rev-vdW-DF2 gives h-BN an electron effective mass of 0.53 m_0. GFN1-xTB (tight binding) gives TaMo3Se8 in Imm2 (+0.5% biaxial strain in the (010) plane) an electronic DOS in a window of about ±0.4 eV centered on the Fermi energy of 0.310 states/eV per atom, an E(ε) − E(0) of 0.516 meV atom⁻¹ and a mean in-plane stress (negative in compression) of 0.812 GPa. PBE+D3(BJ) gives ordered HfS0.5SeTe0.5 in P3m1 a unit-cell edge length a of 3.710 Å, a c-axis lattice parameter of 12.34 Å, a density of 7.612 g/cm3, a ⟨d_NN⟩ of 2.658 Å, a shortest Te–neighbor distance in the first coordination shell of 2.875 Å and a longest Te bond length in the first coordination shell of 2.875 Å. WC predicts that Ag2Co7Sn3 in P3m1 (remark: doubtful: it includes the strain energy of another functional's geometry) has a formation energy per atom of 0.2 eV/atom. mBJ predicts that CdZn5O6 in P3m1 has a theoretical E_gap of 1.7 eV. DFT (PBEsol) predicts that BiPb in Fm-3m (remark: doubtful: the k-mesh, or the interpolation on it, may be too coarse) has an electronic DOS in a window of about ±0.2 eV centered on the Fermi energy of 0.778 states/eV per atom and an average band velocity magnitude at E_F of 12.36 10⁵ m/s. DFT (PBE) gives CoCu in P2/m an electronic DOS in a window of about ±0.2 eV centered on the Fermi energy of 0.863 states/eV per atom, a spin polarization around the Fermi energy of -60.20 % and a largest single-site spin moment (m_max) of 1.659 μB. DFT (PBE) gives CNTi2 in P4/mmm (+1.6% uniaxial strain along [100]) a lowest optical-branch frequency at the BZ center (negative for an imaginary mode) of 283.5 cm-1.